Computed values

Task: estimate the hybrid DFT (HSE06) result for near-interfacial V_O defect with one Cl atom added, a-SiO2 on a-InGaZnO4 (6.4 Å into the a-InGaZnO4 from interface 1) (remark: one site in one model).
Answer: net spin moment of the cell at charge +1 0.00 μB, Cl–Ga bond length, the shortest bond of the Cl atom, in charge state +1 2.351 Å and Q(Cl) from IAO analysis, charge state +1 -0.21 e

Q: What does DFT (r2SCAN) give for an O atom (bonded to 1 In, 1 Ga and 1 Zn; 3.20 Å from the defect) at an O vacancy holding one H (charge -1; as H on metal; the missing O was bonded to 1 Ga and 3 Zn; nearest metals Ga at 1.7 Å, Zn at 1.8 Å, Zn at 2.1 Å, Ga at 3.7 Å and In at 3.7 Å) in amorphous InGaZnO4 with a low mass density of 4.75 g cm⁻³ (remark: such values missed their lab check; a learned potential made the glass; it may ionize in a larger cell; metals trap two of the electrons, and in HSE06 such forms are almost never as stable as charge +1)?
A: The nuclear quadrupole coupling constant C_Q of ¹⁷O is 5.34 MHz and the EFG asymmetry parameter η is 0.22.

Task: estimate the CCSD(T)//ωB97X-D3(BJ) result for the gas-phase oxidative addition RhCp + H2O → RhHCp(OH) (remark: the same calculation in ωB97M-V missed its lab check on activation energies; its basis overbinds saddles with such heavy atoms, so the barrier is probably too low).
Answer: enthalpy barrier at 298 K with respect to the free reactants on the singlet potential energy surface 6.7 kJ mol⁻¹

Q: What does r²SCAN+rVV10//rev-vdW-DF2 give for MoO(NH2)Cl/β-Mo2N(001) (mixed Mo/N termination) (remark: the same calculation in rev-vdW-DF2 missed its lab check)?
A: The formation energy (reference states: Mo(s), HCl(g), NH3(g), H2O(g), H2(g)) is -3.88 eV.

Task: estimate the B2GP-PLYP-D3(BJ)//ωB97X-D3(BJ) result for the gas-phase ion-pair formation e⁻ + GeH2(vinyl) → GeH(vinyl)⁺ (rearranged) + H⁻ + e⁻ (remark: not checked against measurements).
Answer: thermochemical reaction threshold ΔE(0 K) 9.04 eV

Task: estimate the RPBE + transition-state theory with a kT/h prefactor result for a Si dangling bond backed by two O and one Si near the SiO2/Si(001) interface (model 2) (0.9 Å into the amorphous SiO2 from interface 1, total charge 0, reaction: Si-H + H2O → Si-OH + H2) (remark: one path at one site in one model; the products have a lower arrangement; not checked against measurements).
Answer: base-10 logarithm of the reverse rate constant (s⁻¹) including zero-point energy at 125 °C -2.1 and base-10 logarithm of the reverse rate constant (s⁻¹) including zero-point energy at 400 °C 4.3

Task: estimate the LAK on r²SCAN geometries result for an O atom (bonded to 1 In and 2 Ga; 3.34 Å from the defect) at interstitial H (charge -1; as a hydroxyl; nearest metals Ga at 2.3 Å, In at 2.5 Å, In at 2.8 Å, In at 3.1 Å and In at 3.4 Å) in amorphous In-Ga mixed oxide with a molar In-to-Ga ratio of 1:1 (remark: such values missed their lab check; a learned potential made the glass; metals trap two of the electrons, and in HSE06 such forms are almost never as stable as charge +1; includes a lasting rearrangement of the glass).
Answer: nuclear quadrupole coupling constant C_Q of ¹⁷O 5.48 MHz

Q: What does scalar-relativistic CCSD(T) give for an isolated pair of neutral H and W atoms (lowest electronic state found, relative to the separate atoms) (remark: not checked against measurements)?
A: The pair potential V(r) at r = 0.07 Å is 8085.5 eV, the pair potential V(r) at r = 0.1 Å is 4607.1 eV, the pair potential V(r) at r = 0.125 Å is 3157.6 eV, the pair potential V(r) at r = 0.15 Å is 2265.1 eV, the pair potential V(r) at r = 0.2 Å is 1260.9 eV and the pair potential V(r) at r = 0.25 Å is 762.9 eV.

Task: estimate the hybrid DFT (HSE06) result for Va(O)–Cl(O) in sapphire (Al2O3) (ground-state structure at each charge state q) (remark: the pair may not be bound; the supercell may bias an open shell's anisotropy; not checked against measurements).
Answer: change in formation energy per unit tensile biaxial strain in the (001) plane for charge state +2 with the Fermi level at the valence band maximum -191 meV/%, strain derivative of the defect formation energy for uniaxial stress along [100] (tensile strain positive), charge state +2, EF at the VBM, minimum over defect orientations -120 meV/% and maximum strain derivative of the defect formation energy over orientations, uniaxial tension along [100], charge state +2, Fermi level at the VBM -29 meV/%

Task: estimate the transition-state theory on r²SCAN+rVV10 (no better than guessing on published processes) result for the initial uptake of bis(cyclopentadienyl)dihydridomolybdenum after the inhibitor acetylacetone (enol) (100 Pa; a full layer wherever it stays) on uncovered W(110) vs. NH2/NH-terminated amorphous Si3N4 (4.3 and 4.3 per nm² respectively) (gas-phase precursor at a pressure of 10 Pa) (remark: this method missed its lab check on sticking probabilities; first steps on ideal surfaces, not a film's selectivity; one patch of a glass that a learned potential made; the slab has a lower form; this approach missed its lab check on selectivity; uptake on W(110) may be too high).
Answer: log10 of the W(110)/Si3N4 uptake rate ratio at 150 °C -5.8, log10 of the W(110)/Si3N4 uptake rate ratio at 250 °C -4.6 and log10 of the W(110)/Si3N4 uptake rate ratio at 350 °C -3.8

Task: estimate the ωB97M-V//r²SCAN+rVV10 result for the reaction Si-H* + HfCl4 → Si-Cl* + HfHCl3 on 2×1 reconstruction of the Si0.5Ge0.5 (100) surface terminated with one hydrogen per dimerized atom (surface cell area 1.22 nm²) (remark: not checked against measurements; one random arrangement of the alloy).
Answer: reaction energy with the products still adsorbed, referenced to the separated reactants 0.35 eV, overall energy change of reaction from isolated reactants to isolated products 1.07 eV and energy required to desorb the gaseous product 0.72 eV

Q: What does HSE06 ΔSCF on r²SCAN+rVV10 geometries give for an O atom (in C3H9O3Si; bonded to C and O; accepting an H bond from O) of the adsorbed product of the step O-SiMe3* + O3 → O-SiMe2(CH2-OOOH)* (earlier: SiMe3(NMe2) binds at O-H and loses NMe2 as HNMe2) on α-cristobalite SiO2(101) with 4.9 single silanols per nm² (coverage 0.61 per nm²) (remark: its lab check passed, but had no case like this; the product may have lower forms)?
A: The binding energy Eb of the oxygen 1s level with respect to the vacuum level of the surface without adsorbates (calibrated to one measured line) is 539.67 eV and the binding energy offset of the oxygen 1s photoemission peak from the substrate's own peak is 1.71 eV.

Task: estimate the scalar-relativistic LDA result for an isolated pair of neutral Mg and Ag atoms (lowest electronic state found, classical scattering by the repulsive part of the potential, by centre-of-mass energy) (remark: not checked against measurements).
Answer: momentum-transfer cross section at 100 eV 3.59 Å², momentum-transfer cross section at 300 eV 2.16 Å², momentum-transfer cross section at 1000 eV 1.07 Å² and momentum-transfer cross section at 3000 eV 0.508 Å²

Task: estimate the DFT (PBEsol) result for the band of the rock of SiH3 bonded to Si (2 modes per cell) at the reacting site after the step Si2H6(g) → Si2H5* + H* (at neighbouring atoms of two dimers in one row (bare Si and bare Ge)) on clean Si(001)-2×1 (2.4 nm² cell) (remark: the product may have lower forms).
Answer: harmonic vibrational frequency (intensity-weighted average) 460 cm⁻¹

Q: What does harmonic transition-state theory on r²SCAN+rVV10//rev-vdW-DF2 give for the reaction CH3CH2CH2* → CH3CHCH2* + H* on Al-terminated Al3Ta(110) (remark: the same calculation in rev-vdW-DF2 missed its lab check on barriers)?
A: The 200 °C forward rate constant, log10(k/s⁻¹) is 2.1, the 300 °C forward rate constant, log10(k/s⁻¹) is 4.1, the 400 °C forward rate constant, log10(k/s⁻¹) is 5.4 and the log₁₀(k_−1/s⁻¹), reverse step, per site with θ = 1 for each reacting adsorbate, T = 300 °C is 11.2.

Q: What does ωB97M-V/SMD//B3LYP-D4 give for Si(NH2)3-SiH3(aq) (reactant, before attack at the bond written as a dash)?
A: The WBI of the Si–Si bond to the leaving group is 0.89, the net atomic charge of the silicon centre from intrinsic atomic orbitals is 1.40 e, the leaving Si atom charge (IAO) is 0.28 e, the E_HOMO is -9.046 eV and the LUMO energy (may be a diffuse state) is 1.002 eV.

Task: estimate the LAK on r²SCAN geometries result for an O atom (bonded to 3 Ga at 1.85 to 2.00 Å) in amorphous In-Ga-Zn-O (In:Ga:Zn = 1:1:2) (melt-quench model no. 3, without defects) (remark: such values missed their lab check; a learned potential made the glass).
Answer: nuclear quadrupole coupling constant C_Q of ¹⁷O 5.12 MHz

Task: estimate the r²SCAN+rVV10 result for Gd-doped wurtzite GaN with Gd on 16.7% of cation sites (zero stress, one Ga40Gd8N48 special quasirandom structure (SQS)).
Answer: effective coordination number of gallium 4.0, mean bond distance of Ga to its bonded neighbours 1.960 Å, effective coordination number of gadolinium 4.0, mean bond distance of Gd to its bonded neighbours 2.244 Å, effective coordination number of nitrogen 3.7 and mean bond distance of N to its bonded neighbours 1.978 Å

Task: estimate the PBE0-D3(BJ)//ωB97X-D3(BJ) result for the pre-reaction complex of the gas-phase reaction Si(OCH3)3(CH2CH2CH3) + B(OH)(OSiH3)2 → Si(OCH3)2(CH2CH2CH3)(OB(OSiH3)2) + CH3OH (singlet; second reactant: a molecular model of boron's hydroxyl; surface modeled: silica) (remark: not checked against measurements).
Answer: H − H(separated reactants) at 298 K -35.6 kJ mol⁻¹

Q: What does DFT-LDA give for Ca and Hf co-doped wurtzite AlN (16.7% and 16.7% of cation sites, respectively) ((0001) film, in-plane biaxial strain +3%, a single quasi-random Al32Ca8Hf8N48 configuration) (remark: the same calculation in r2SCAN+rVV10 missed its lab check)?
A: The kt² is 30.8 %.

Q: What does scalar-relativistic r²SCAN give for an isolated pair of neutral Si and Cu atoms (lowest electronic state found, spin-unrestricted)?
A: The ⟨S²⟩(R = 0.5 Å) is 0.76, the ⟨S²⟩(R = 0.6 Å) is 0.76, the ⟨S²⟩(R = 0.7 Å) is 3.76, the ⟨S²⟩(R = 0.8 Å) is 3.76, the ⟨S²⟩(R = 0.9 Å) is 3.75 and the ⟨S²⟩(R = 1 Å) is 3.76.

Q: What does r²SCAN+rVV10 give for the reaction SiMe3(NMe2) → SiMe3* + NMe2* (dissociative adsorption) on bare TiN(100) (1.16 nm² cell) (remark: not checked against measurements)?
A: The E_rxn (product vs. separated reactants) is -0.57 eV and the reaction energy at the most stable site found, from separated reactants to product is -0.93 eV.

Q: What does ωB97X-D3(BJ) give for gaseous GaMe2(NCO)⁻ (doublet, anion of: (isocyanato)dimethylgallium)?
A: The Hirshfeld partial charge on gallium is 0.17 e, the Hirshfeld charge q(CH3) of each methyl ligand is -0.31 e, the Hirshfeld charge on the isocyanato ligand is -0.56 e, the Hirshfeld spin population on the Ga atom is 0.72, the Hirshfeld spin population per CH3 ligand is 0.11 and the Hirshfeld spin population on the isocyanato ligand is 0.07.

Task: estimate the HISS result for a single N-for-O substitution in an amorphous oxide with cation composition In:Ga:Zn = 1:2:1 (EF = E_CBM, μ referenced to ½N2 and ½O2) (remark: a learned potential made the glass; not checked against measurements, and a related check on crystals missed).
Answer: formation energy standard deviation among defect sites, charge +1 0.63 eV and formation energy standard deviation among defect sites, charge -1 0.35 eV